Formula & Symmetry & Theory & Result \\
\hline
monoclinic CuZn$_{2}$Ga$_{8}$ & #12 & r2SCAN & bare Drude plasma energy 6.28 eV; lowest bare plasma energy over all polarisations 5.03 eV; lowest-energy plasmon 13.64 eV; localised surface plasmon Q factor (−ε$_{1}$/ε$_{2}$) for 633 nm light 0.83; solar absorptivity of the opaque material 22 %; VLT (10 nm film) 10 % \\
YMg11Pd & C2/m & r2SCAN & bare Drude plasma energy 4.61 eV; lowest bare plasma energy over all polarisations 4.45 eV; lowest-energy plasmon 11.02 eV; localised surface plasmon Q factor (−ε$_{1}$/ε$_{2}$) for 633 nm light 0.68; solar absorptivity of the opaque material 25 %; VLT (10 nm film) 20 % \\
hexagonal Mg$_{2}$Ni$_{12}$Si$_{7}$ & #174 & r2SCAN & bare Drude plasma energy 2.74 eV; lowest-energy plasmon 18.94 eV; localised surface plasmon Q factor (−ε$_{1}$/ε$_{2}$) for 633 nm light 0.19; solar absorptivity of the opaque material 40 %; VLT (10 nm film) 26 %; width of the hyperbolic frequency range 0.00 eV \\
tetragonal BaPt$_{4}$Ga$_{2}$ & #136 & r2SCAN & bare Drude plasma energy 4.30 eV; lowest bare plasma energy over all polarisations 3.23 eV; lowest-energy plasmon 15.93 eV; solar absorptivity of the opaque material 43 %; VLT (10 nm film) 23 %; width of the hyperbolic frequency range 0.00 eV \\
PdPt14Ge & Cmmm & r2SCAN & bare Drude plasma energy 6.89 eV; lowest bare plasma energy over all polarisations 6.09 eV; lowest-energy plasmon 23.03 eV; localised surface plasmon Q factor (−ε$_{1}$/ε$_{2}$) for 633 nm light 1.1; solar absorptivity of the opaque material 21 %; VLT (10 nm film) 21 % \\
tetragonal Ca$_{2}$Rh$_{3}$PdGe$_{4}$ & #115 & r2SCAN & bare Drude plasma energy 4.04 eV; lowest bare plasma energy over all polarisations 2.95 eV; lowest-energy plasmon 14.91 eV; localised surface plasmon Q factor (−ε$_{1}$/ε$_{2}$) for 633 nm light 1.1; solar absorptivity of the opaque material 34 %; VLT (10 nm film) 42 % \\
tetragonal Y$_{2}$TiGaN & #123 & r2SCAN & bare Drude plasma energy 2.00 eV; lowest bare plasma energy over all polarisations 1.86 eV; lowest-energy plasmon 14.22 eV; solar absorptivity of the opaque material 50 %; VLT (10 nm film) 25 %; width of the hyperbolic frequency range 0.00 eV \\
Mn3Pd4Ge & I4/mmm & r2SCAN & bare Drude plasma energy 3.42 eV; lowest bare plasma energy over all polarisations 3.17 eV; localised surface plasmon Q factor (−ε$_{1}$/ε$_{2}$) for 633 nm light 0.05; solar absorptivity of the opaque material 42 %; VLT (10 nm film) 21 %; width of the hyperbolic frequency range 0.00 eV \\
YZrW4 & F-43m & r2SCAN & bare Drude plasma energy 4.19 eV; lowest-energy plasmon 10.12 eV; solar absorptivity of the opaque material 38 %; VLT (10 nm film) 12 %; mean imaginary dielectric constant ε₂ due to interband transitions at wavelengths of 800 to 2500 nm 44 \\
tetragonal V$_{5}$Mo$_{2}$Ir & #139 & r2SCAN & bare Drude plasma energy 5.33 eV; lowest-energy plasmon 11.20 eV; localised surface plasmon Q factor (−ε$_{1}$/ε$_{2}$) for 633 nm light 0.07; solar absorptivity of the opaque material 35 %; VLT (10 nm film) 16 %; width of the hyperbolic frequency range 0.00 eV \\
trigonal Nb$_{3}$GaCN & #164 & r2SCAN & bare Drude plasma energy 3.91 eV; lowest bare plasma energy over all polarisations 1.99 eV; lowest-energy plasmon 17.49 eV; localised surface plasmon Q factor (−ε$_{1}$/ε$_{2}$) for 633 nm light 0.07; solar absorptivity of the opaque material 38 %; VLT (10 nm film) 15 % \\
Sr3Pd8Ag & R3m & r2SCAN & bare Drude plasma energy 3.14 eV; lowest bare plasma energy over all polarisations 2.79 eV; lowest-energy plasmon 8.80 eV; localised surface plasmon Q factor (−ε$_{1}$/ε$_{2}$) for 633 nm light 0.28; solar absorptivity of the opaque material 43 %; VLT (10 nm film) 30 % \\